Computed values

the Si–N bond-breaking reaction of Si(OH)F2-NHSiH3 (a cluster representing silicon nitride) with F⁻ and NH4⁺ in water (3 further explicit waters, etchant at 1 mol/L, its parts already together, associative path) was studied in ωB97M-V/SMD//B3LYP-D4 (remark: this method missed its lab check; in ωB97M-V/SMD it lies below a neighboring minimum, so is no barrier from that side), where its Gibbs free energy of TS3 (H transfer) relative to the separated reactants at 25 °C equals 10.3 kJ/mol.
Within RPBE//r2SCAN+rVV10, the reaction HCl(g) → HCl(surface, split or whole) on Ge(110), with one H on each top Ge atom, after adsorbing 4.4 HCl per nm² (1.36 nm² cell) (remark: r2SCAN+rVV10 missed its lab check on metals; a rebuilt layer, which a real surface needn't reach) is found to have a mean differential reaction energy over the range from zero to this coverage of 0.09 eV and a mean energy change of the reaction on going from 2.9 nm⁻² to this coverage of 0.04 eV.
Within G0W0@ωB97X-D3(BJ)//ωB97X-D3(BJ), gaseous SiF3(OMe) (name: trifluoro(methoxy)silane) (remark: not checked against measurements) is found to have a binding energy of occupied level 10, counted from the highest, with levels of like energy grouped of 20.4 eV, a binding energy of occupied level 11, counted from the highest, with levels of like energy grouped of 23.8 eV, a binding energy of occupied level 12, counted from the highest, with levels of like energy grouped of 32.5 eV, a binding energy of occupied level 13, counted from the highest, with levels of like energy grouped of 37.9 eV and a binding energy of occupied level 14, counted from the highest, with levels of like energy grouped of 38.7 eV.
Within LC-ωPBE-D3(BJ)/SMD//B3LYP-D4, the Si-Si bond-breaking attack of NH2O⁻(aq) on the Si(SiH3)2F-SiH3 cluster model of silicon (3 further explicit waters, etchant at 1 mol/L, associative path) (remark: this method missed its lab check; the change with temperature is unreliable; rough, as its top isn't a saddle) is found to have a base-10 logarithm of the per-bond Eyring rate in s⁻¹ at 80 °C and an etchant concentration of 1 mol L⁻¹ of -0.1.
A surface In atom (bonded to 3 P, and to C of the adsorbate; level with the adsorbate-free surface's top heavy atom) beside the adsorbed product of the step ZnEt2 → ZnEt* + Et* on bare InP(110) (coverage 0.68 per nm²) was studied in r2SCAN ΔSCF on r2SCAN+rVV10 geometries (remark: its lab check passed, but had no case like this; its calibration, in a metal, may not carry over; the product may have lower forms), where its In 3d5/2 core ionization energy (relative to the vacuum level of the surface with no adsorbate, calibrated using one experimental peak) equals 448.88 eV.
Within r2SCAN ΔSCF on r2SCAN+rVV10 geometries, a surface Hf atom (bonded to 5 O and N, and to O of the adsorbate; 1.2 Å below the adsorbate-free surface's top heavy atom) beside intact adsorbed iPrOH on amino-functionalized (001) facet of monoclinic-phase HfO2, carrying 3.8 NH2 bridges and 3.8 OH bridges per nm² (coverage 0.95 per nm²) (remark: its lab check passed, but had no case like this; the surface is metastable, as it has a lower form; less sure for a transition metal in a compound) is found to have a Hf 4f7/2 chemical shift referenced to the substrate's own Hf 4f7/2 line of -0.15 eV, an initial-state contribution to the Hf 4f7/2 core-level shift relative to the substrate peak of -0.29 eV and a final-state (screening) contribution to the Hf 4f7/2 binding energy shift from the substrate line of 0.14 eV.
A metal with a share of the trapped electrons at interstitial H (charge -1; with two electrons trapped on metals) in amorphous GaZnO_x (Ga/Zn = 1/1) was studied in r2SCAN ΔSCF (remark: not checked against measurements; a learned potential made the glass; some sites may ionize in a larger cell; most sites include a lasting rearrangement of the glass), where its Ga 2p binding energy shift scatter (1σ, 38 sites where the selected atom is Ga) equals 0.26 eV and its Zn 2p binding energy shift scatter (1σ, 27 sites where the selected atom is Zn) equals 0.37 eV.
The band of the Si-O stretch of OH bonded to Si (mixed with the symmetric N-C stretch of CH3 bonded to N; one mode per cell) at the reacting site after the step O-H* + HfCp(NMe2)3 → O-Hf(NMe2)3* + CpH on alpha-cristobalite SiO2 (101) surface carrying 4.9 × 10¹⁴ single silanols/cm² (1.6 nm² cell) was studied in rev-vdW-DF2 (remark: the product may have lower forms), where its mean internuclear distance r of the bonds taking part in the stretch equals 1.620 Å.
the aqueous oxidation of the Si-Si bond of SiH(OH)-SiH2 in the ring SiH(OH)(SiH2)5 (a cluster model of amorphous silicon) by peracetic acid (3 further explicit waters, etchant at 1 mol/L, multistep oxidation) was studied in r2SCAN-D4/SMD//B3LYP-D4 (remark: this method missed its lab check; in ωB97M-V/SMD it lies below a neighboring minimum, so is no barrier from that side), where its Gibbs free energy of the first transition state (Si-O bond formation and 2 H transfers) relative to the separated reactants at 25 °C equals 51.6 kJ/mol.
the reactant complex of the gas-phase ligand exchange NiCl2 + SiH2Cl2 → NiHCl + SiHCl3 (triplet) was studied in ωB97M-V//ωB97X-D3(BJ) (remark: not checked against measurements), where its enthalpy relative to the separated reactants at 298 K equals -41.3 kJ/mol.
Vanadium replacing Zn in wurtzite ZnO (charge +1, 2 unpaired electrons, no free-carrier scattering, 1e20 defects/cm³, 300 K, relaxation-time approximation) was studied in HSE06 (partly with r2SCAN force constants) + T-matrix and Boltzmann transport (remark: the same calculation in r2SCAN missed its lab check on dopants that give free carriers; the defect's scattering is probably a little low; leaves out scattering by the defect's spin or reorientation), where its ν at 50% cumulative κL equals 2.0 THz and its phonon mean free path ℓ at which the normalised accumulated κ is 50% equals 170 nm.
the reaction Rh(EtCp)(cod)* + O* → Rh(cyclo[CCH2CH2CHCHCH2CH2CH])(EtCp)* + OH* on Rh(211) precovered with 7.9 O per nm² (1.78 nm² cell, cod: 1,5-cyclooctadiene) was studied in r2SCAN+rVV10//rev-vdW-DF2 (remark: the same calculation in rev-vdW-DF2 missed its lab check on clean surfaces' barriers; the barrier may be too high, as the path starts above the reactants' lowest state; the surface itself rearranges; the slab's lower magnetic state isn't used; it binds differently on the clean surface; the clean surface's cell may differ in width), where its transition-state energy relative to that on the clean surface, both referenced to the gas phase equals 3.64 eV.
the reaction Ti(N(CH3)2)2Cl2* + H* → Ti(N(CH3)2)2Cl* + HCl* on Al-terminated γ-TiAl(110) precovered with 6.6 H per nm² (1.37 nm² cell) was studied in RPBE//rev-vdW-DF2 (remark: the layer rearranges into a lower form than its reference; the layer has a lower arrangement that the search missed; only an estimate, as no saddle converged), where its activation barrier with respect to the separately adsorbed reactants equals 1.75 eV.
subsurface C interstitial in Ru(10-11) (1.5 C atoms/nm², most stable site 2.15 to 4.3 Å deep) was studied in rev-vdW-DF2, where its C local vibrational mode (LVM) frequency, lowest of three, host frozen equals 550 cm^-1, its middle of the three vibrational frequencies of C (host atoms fixed) equals 624 cm^-1 and its highest of three vibrational eigenfrequencies with only the C atom free to move equals 631 cm^-1.
Within r2SCAN meta-GGA, Ca on Ga's site next to P on N's site in wurtzite GaN in P63mc (in its lowest form at each charge) (remark: not checked against measurements) is found to have a lowest principal value of the force dipole tensor at defect charge q = 0 (positive when it dilates the crystal) of 17.8 eV, a P2 (q = 0), elastic dipole tensor eigenvalue with P1 ≤ P2 ≤ P3 (positive for expansion) of 36.0 eV and a largest eigenvalue of the defect force-dipole tensor at charge 0 (positive when the defect expands the lattice) of 36.0 eV.
the homogeneous gas-phase protolytic reaction between RuCl4 and N2H4 producing Ru(NH2NH)Cl3 and HCl was studied in ωB97M-V//ωB97X-D3(BJ) (remark: this method missed its lab check on transition metals' reaction enthalpies; a ground state's spin is unsure), where its enthalpy change of the reaction at 298 K equals -63.8 kJ/mol, its free enthalpy of reaction ΔrG at 100 °C and 1 bar equals -61.1 kJ/mol, its free enthalpy of reaction ΔrG at 200 °C and 1 bar equals -61.1 kJ/mol, its free enthalpy of reaction ΔrG at 300 °C and 1 bar equals -61.4 kJ/mol and its free enthalpy of reaction ΔrG at 400 °C and 1 bar equals -62.0 kJ/mol.
Within r2SCAN+rVV10, a single Co adatom on Au(111) under 1.5% of biaxial compression is found to have a distance to the closest Au atom at the energetically most favorable site of 2.51 Å, a height h at the preferred adsorption site, above the top atom of the clean surface of 1.83 Å, a net Bader charge at the lowest-energy adsorption site of 0.50 e, an absolute Hirshfeld spin moment of the adatom at its most stable site of 2.18 Bohr magnetons and a hcp-site energy referenced to the fcc site of 0.019 eV.
The reaction H(g) + CH3* → CH4(g) (abstraction by a radical) at a surface Si atom at a step's edge on H-precovered 4H-SiC(000-1) surface with bilayer steps, bare only where the reaction needs open sites (a neighbouring Si bears H, 2.62 nm² cell) was studied in ωB97M-V//r2SCAN+rVV10 (remark: not checked against measurements), where its adsorption energy before reaction (negative if bound) equals 0.02 eV, its energy of reaction from isolated reactants to adsorbed products, before any product desorbs equals -1.05 eV and its product desorption energy equals 0.15 eV.
The reaction SiH3CH3(g) → SiH2CH3* + H* (dissociative adsorption) at the two atoms of one dimer (bare Si and bare Si) on clean Si(001)-(2×1) under +1.5% biaxial strain (2.44 nm² cell) was studied in r2SCAN+rVV10 (remark: this method missed its lab check on barriers), where its activation energy from the adsorbed state equals 0.28 eV and its effective energy barrier (largest climb from any state to any later state on the path) equals 0.28 eV.
Rh on Ti's site in cubic SrTiO3 in Pm-3m was studied in HSE06 hybrid DFT (remark: less sure for a partly filled d or f shell; the host's gap is unsure), where its (+1/+2) level relative to the valence band maximum equals 0.55 eV, its (+1/+2) level's depth below the conduction band minimum equals 2.79 eV, its (0/+1) level relative to the valence band maximum equals 0.94 eV, its (0/+1) level's depth below the conduction band minimum equals 2.39 eV, its (-1/0) level relative to the valence band maximum equals 1.19 eV and its (-1/0) level's depth below the conduction band minimum equals 2.14 eV.
a free-standing (-111) film of 6 cation layers cut from monoclinic (P21/c) Hf0.5Zr0.5O2 (Hf and Zr in alternate planes, with 2 H2O taken up on each face, doped with 1 Sr for Hf and 1 O vacancy per 44 Å² cell, dopants in the middle layers) was studied in r2SCAN+rVV10 (remark: not checked against measurements), where its average effective coordination number (ECN) of strontium atoms equals 6.2, its average Sr bond length equals 2.436 Å, its mean net atomic charge of Sr from Bader analysis equals 1.60 e, its minimum distance r_min from Sr to the O vacancy site equals 1.66 Å and its avg. bond-vector change (far from dopants) equals 0.04 Å.
interstitial H in amorphous In2O3 (in cells of 150 atoms) (mean over samples) was studied in HSE06 (relaxed in HSE06) + transition-state theory with r2SCAN prefactors (remark: a learned potential made the glass; the activation energy is too high, to judge by measurements on In-Ga-Zn oxides), where its Arrhenius activation energy of the defect diffusivity (q = +1, 100–400 °C) equals 1.26 eV.
Within rev-vdW-DF2, the Ni(CO)4* → Ni(CO)3* + CO* step on a mixed Ni/Si-terminated NiSi(111) slab carrying 2.6 co-adsorbed N(CH3)2 per nm² (1.16 nm² cell) (remark: this method missed its lab check on clean surfaces' barriers; the layer rearranges into a higher form than its reference, and a lower one may exist) is found to have a barrier height from the adsorbed reactant to the transition state of 0.28 eV.
the polar Pca2₁ phase of Hf0.5Zr0.5O2 with 12.5 cat.% Ta and N on 6.25% of anion sites (stress-free, one quasi-random Hf14Zr14Ta4O60N4 cell) was studied in r2SCAN+rVV10, where its CN_eff(Ta) equals 6.6, its average bond length of Ta equals 2.070 Å, its CN_eff(Hf) equals 6.8, its average bond length of Hf equals 2.133 Å, its CN_eff(Zr) equals 6.7 and its average bond length of Zr equals 2.147 Å.
Within LDA on PBEsol geometries, randomly placed Al atoms on Si sites in NiSi2 in Fm-3m (2.9 per 100 lattice sites, or 4% of the Si sites) is found to have a N(EF) of 0.25 states/(eV atom).
Within DFT (PBEsol), Pca2_1 HfO2 with 12.5 cat.% La clustered on adjacent cation sites and compensating V_O on 3.12% of O sites (stress-free, Hf28La4O62 cell, lowest unconstrained path found for polarization reversal in 32 formula units) (remark: not checked against measurements; the polar phase is strongly distorted) is found to have a polarization switching barrier of 4.7 meV per formula unit.
Within BEEF-vdW on rev-vdW-DF2 geometries, an ordered monolayer of the amine C6H7N (R-NH2 → RNH2*, R = phenyl) on adsorbate-free Ta(110) surface (4.35 molecules per nm², 2 per cell) (remark: not checked against measurements) is found to have a φ (uncoated substrate) of 5.01 eV.
the second transition structure for hydrolytic Si-N bond cleavage by aqueous H3O⁺ in the Si(OH)3-NHSiH3 cluster model of silicon nitride (4 further explicit waters, etchant at 1 mol/L, associative path; at this point: H transfer) was studied in B3LYP-D4/C-PCM, where its length of the Si–N bond to the leaving group equals 1.964 Å and its imaginary-mode frequency νi (magnitude) equals 432 cm^-1.
Within LAK on r2SCAN geometries, an O atom (bonded to 2 In and 2 Zn; 2.53 Å from the defect) at an O vacancy holding one H (charge -1; as H on metal; the missing O was bonded to 3 In and 1 Zn; nearest metals Zn at 1.7 Å, In at 1.9 Å, In at 2.7 Å, Zn at 3.1 Å and In at 3.2 Å) in amorphous In-Ga-Zn oxide (In:Ga:Zn = 5:1:6) (remark: such values missed their lab check; a learned potential made the glass; metals trap two of the electrons, and in HSE06 such forms are almost never as stable as charge +1) is found to have a ¹⁷O quadrupole coupling C_Q (eQV_zz/h) of 2.23 MHz.
Within RPBE//r2SCAN+rVV10, the etch step (*NH)2(*O)Si(OH) + HF(g) + H2O(g) → (*NH)2SiF(OH) + *OH + H2O(g) (HF breaking the Si-O back bond, with H2O as the proton's relay) on non-crystalline Si2N2O with functional groups at areal densities of 1.7 nm⁻² (NH2), 3.4 nm⁻² (OH) and 3.4 nm⁻² (NH) (at the Si that starts bonded to O at 1.62, O at 1.66, N at 1.70 and N at 1.73 Å, whose 1.66 Å bond breaks, 1.18 nm² cell) (remark: not checked against measurements; one patch of a glass that a learned potential made; one site of one small amorphous model; the surface is metastable, as it has a lower form) is found to have a coadsorption energy E_coads of both reactant molecules (negative = bound) of -0.82 eV.
Dissolved Na in HfC in Fm-3m (rich limits set by the pure elements or spontaneous vacancies, ignoring other compounds) was studied in optB86b-vdW on r2SCAN geometries (remark: not checked against measurements), where its Q_int (equilibrium, Hf-rich, from the most stable site) equals 3.44 eV and its Q_int (equilibrium, C-rich, from the most stable site) equals 4.86 eV.
Within TASK, interstitial O atom in the vicinity of the a-La2O3/a-SiO2 interface (5.3 Å into the amorphous La2O3 from interface 1, bonded to 3 La + 1 O at charge +2, bonded to 4 La at charge -2) (remark: one site in one model; includes a wider rearrangement of the stack; the same calculation in HSE06 missed its lab check) is found to have a Hubbard U of the defect level, U_eff, with q = 0 as the middle charge state of 0.87 eV.